Computed values

* cubic Ba₂NiIrO₆ (Fm-3m): r²SCAN+U calculated minimum direct band gap 0.79 eV
* monoclinic barium metavanadate (C2/m): HSE calculated minimum direct band gap 4.01 eV
* Ag(IO3)2 (P21/c): HSE06+D3 calculated minimum direct band gap 2.34 eV, calculated density 4.81 g/cm³
* elpasolite Rb₂KGaF₆ (Fm-3m): HSE calculated minimum direct band gap 8.43 eV
* K5NaS3 (P3m1): HSEsol calculated minimum direct band gap 3.31 eV, calculated density 1.85 g/cm³, formation energy with respect to competing phases 33 meV per atom
* Hg2Ni3F15 (P1): r²SCAN+U calculated minimum direct band gap 0.47 eV
* Ge2SiO6 (C2): GGA-PBE calculated minimum direct band gap 3.88 eV
* CsK2Cu3P2 (R-3m): r²SCAN calculated minimum direct band gap 1.37 eV
* Li4CoTiO6 (C2/m): r²SCAN+U calculated minimum direct band gap 1.73 eV
* cubic lithium borocarbide (F-43m): HSE calculated minimum direct band gap 4.99 eV, calculated density 2.67 g/cm³, formation energy with respect to competing phases 603 meV per atom
* AgVF6 (R-3): HSE calculated minimum direct band gap 2.21 eV
* orthorhombic Cu₂PdO₂ (Cmmm): HSE calculated minimum direct band gap 2.20 eV, calculated density 5.09 g/cm³, formation energy with respect to competing phases 113 meV per atom
* cubic ordered K₀.₂₅Na₀.₇₅Cl (Pm-3m): HSE calculated minimum direct band gap 6.29 eV
* cubic NaMgN (P2₁3): HSE calculated minimum direct band gap 1.31 eV
* tetragonal BaMg₅Sb₄ (I-4m2): HSEsol calculated minimum direct band gap 1.15 eV, calculated density 4.20 g/cm³, formation energy with respect to competing phases 36 meV per atom
* monoclinic AlICl₂ (C2/m): HSE calculated minimum direct band gap 5.00 eV
* KCl3 (P4/nmm): HSE calculated minimum direct band gap 3.64 eV
* monoclinic Cs₂Ca₃Ge₈ (C2/m): HSE calculated minimum direct band gap 1.54 eV
* SrMg2P2 (I4/mmm): HSE calculated minimum direct band gap 1.97 eV
* monoclinic Na₃MoS₃ (C2/m): r²SCAN calculated minimum direct band gap 1.26 eV
* orthorhombic KAuTe (Cmme): HSE calculated minimum direct band gap 2.42 eV
* orthorhombic PdSnF₈ (Imm2): HSE calculated minimum direct band gap 3.30 eV, calculated density 4.64 g/cm³
* monoclinic LiCaAlN₂ (P2₁/c): HSE calculated minimum direct band gap 4.03 eV
* orthorhombic rubidium tin triiodide (Pnma): GGA-PBE calculated minimum direct band gap 2.11 eV